Computed values

When tetragonal TiAg4Se4 (I-42m, #121) is calculated with r²SCAN with spin–orbit coupling (remark: The undoped crystal's own electrons and holes change the coefficient by 10 μV/K or more up to 10¹⁸ per cm³ at 900 K, and the second set's often at heavier doping and lower temperature too. Those values hang on the gap, and on giving electrons and holes the same relaxation time. r2SCAN usually makes a gap too narrow. HSE06 gives these bands a gap of 1.92 eV), the intrinsic Scc(600 K) is -612 uV/K.
When monoclinic Ru3Ba2O8 (C2/m, #12) is calculated with DFT-r2SCAN, the antiferromagnetic-to-paramagnetic transition temperature is 140 K, the Weiss constant θ is -246 K and the largest spin-wave velocity is 38 km/s.
We ran DFT-r2SCAN on SrHf2Pt2 (I4/mmm) and found that its principal component of the electric field gradient at the hafnium site is 23.4 ×10²¹ V/m².
When cubic Al3Pu (Pm-3m, #221) is calculated with DFT-r2SCAN, the distance to the convex hull is 24 meV per atom.
We ran r²SCAN with spin–orbit coupling on tetragonal IrCuSr2O6 (I4/m, #87) and found that its μ_orb of Cu (spins ∥ [1 −0.01 −0.01]) is 0.026 μ_B, its μ_orb of Ir (spins ∥ [1 −0.01 −0.01]) is -0.015 μ_B, its μ_orb of Cu (spins ∥ [0.02 1 0.15]) is 0.028 μ_B and its μ_orb of Ir (spins ∥ [0.02 1 0.15]) is -0.014 μ_B.
We ran DFT-HSE06 on CeCoH5 (Cmcm) and found that its calculated minimum direct energy gap is 1.38 eV.
We ran r²SCAN with spin–orbit coupling on rhombohedral PtNi2La (R-3m, #166) and found that its nickel orbital moment m_orb for S ∥ c is 0.019 μ_B and its orbital moment μL of Ni for spins parallel to the a axis is 0.012 μ_B.
We ran r²SCAN with HSE06 band edges on Mg on Cu's site in chalcopyrite CuBSe2 (I-42d) (in the growth that favours it most) and found that its ΔEf(q = -1) with the Fermi energy at the VBM is 4.42 eV.
We ran r²SCAN+U on monoclinic VYO3 (P21/c, #14) and found that its effective electron mass at 11° to the [101] direction is 3.1 m_e, its electron effective mass along a direction 26° from [001] is 4.5 m_e and its electron effective mass along b is 7.7 m_e.
We ran DFT-r2SCAN on tetragonal Pt3HfLa2Ge4 (P-4m2, #115) and found that its modulus of rigidity (G) is 29.7 GPa, its Young's modulus of elasticity is 82.7 GPa, its Poisson's ratio σ is 0.39 and its universal elastic anisotropy (AU) is 0.87.
When cubic Ca6Si2N (Fm-3m, #225) is calculated with DFT-r2SCAN, the volume is 24.6 A^3/atom.
We ran HSE06 with spin–orbit coupling on GaN/In0.1875Al0.625Ga0.1875N on GaN(0001) (remark: the electron barrier from the first layer into the second missed its lab check) and found that its conduction band offset Ec(In0.1875Al0.625Ga0.1875N) − Ec(GaN) is 0.108 eV.
When the point defect Si_V in monoclinic V3IrO9 (C2/c, #15) (8f position, fractional coordinates 0.12, 0.1, 0.18, synthesis conditions most favouring the defect) is calculated with r²SCAN with HSE06 band edges (remark: further charges may be stable), the defect formation energy at mid-gap is 1.29 eV.
When triclinic HgAsP (P-1, #2) is calculated with r²SCAN+rVV10, the principal component of the electric field gradient at the mercury site is -23.9 ×10²¹ V/m², the Hg-site field-gradient asymmetry parameter is 0.20, the modulus of the mercury nuclear quadrupole coupling e²Qq/h is 224 MHz and the highest Hg NQR frequency is 113 MHz.
We ran DFT-r2SCAN on tetragonal Al2Ir2Fe2TaTi (P-4m2, #115) and found that its modulus of the iridium nuclear quadrupole coupling e²Qq/h is 32.2 MHz and its highest Ir NQR frequency is 17.8 MHz.
When orthorhombic AuCu4Pt (Immm, #71) is calculated with DFT-r2SCAN, the principal component of the electric field gradient at the platinum site is -16.4 ×10²¹ V/m² and the Pt-site field-gradient asymmetry parameter is 0.13.
We ran r²SCAN with spin–orbit coupling on tetragonal IrRhFe6 (P4/mmm, #123) and found that its magnetocrystalline anisotropy constant is -1.17 MJ/m³ and its anisotropy energy E_ani is -0.12 meV per magnetic atom.
When monoclinic CuAgSb2Se4 (C2, #5) is calculated with r²SCAN+rVV10, the √⟨u²⟩ per Cartesian component for Ag at 0 K is 0.054 Å, the √⟨u²⟩ per Cartesian component for Cu at 0 K is 0.056 Å, the √⟨u²⟩ per Cartesian component for Sb at 0 K is 0.044 Å and the √⟨u²⟩ per Cartesian component for Se at 0 K is 0.047 Å.
We ran r²SCAN with spin–orbit coupling on tetragonal CuCoSc2 (P4/mmm, #123) and found that its magnetocrystalline anisotropy constant is 0.023 MJ/m³ and its anisotropy energy E_ani is 0.0093 meV per magnetic atom.
When hexagonal AuRbCsH3 (P63/mmc, #194) is calculated with DFT-r2SCAN, the principal component of the electric field gradient at the gold site is 96.6 ×10²¹ V/m², the Au-site field-gradient asymmetry parameter is 0.00, the modulus of the gold nuclear quadrupole coupling e²Qq/h is 1278 MHz and the highest Au NQR frequency is 639 MHz.
When Mg2RhIr (Cm) is calculated with DFT-r2SCAN, the principal component of the electric field gradient at the rhodium site is 1.52 ×10²¹ V/m², the Rh-site field-gradient asymmetry parameter is 0.45, the principal component of the electric field gradient at the iridium site is -10.5 ×10²¹ V/m², the Ir-site field-gradient asymmetry parameter is 0.25, the modulus of the iridium nuclear quadrupole coupling e²Qq/h is 207 MHz and the highest Ir NQR frequency is 105 MHz.
We ran DFT-r2SCAN on 197Au Mössbauer spectroscopy of monoclinic AuRhSb4 (P21/c, #14) and found that its Au Mössbauer ΔEQ is -0.36 mm/s, its principal component of the electric field gradient at the gold site is -3.16 ×10²¹ V/m² and its Au-site field-gradient asymmetry parameter is 0.61.
When monoclinic Ba2MnP2O8 (P21/c, #14) (for T = 300 K) is calculated with r²SCAN+U, the frequency at which the normalised accumulated lattice thermal conductivity reaches 50% is 40 cm⁻¹ and the frequency at which the normalised accumulated lattice thermal conductivity reaches 90% is 163 cm⁻¹.
When the point defect Al_Hf in tetragonal ordered Hf0.25Zr0.75O2 (I-42m, #121) (at the defect's most favorable μ limit) is calculated with r²SCAN with HSE06 band edges, the ΔEf(q = +3) with the Fermi energy at the VBM is -1.44 eV, the ΔEf(q = +2) with the Fermi energy at the VBM is -0.54 eV, the ΔEf(q = +1) with the Fermi energy at the VBM is 0.57 eV, the ΔEf(q = 0) with the Fermi energy at the VBM is 2.37 eV and the ΔEf(q = -1) with the Fermi energy at the VBM is 3.36 eV.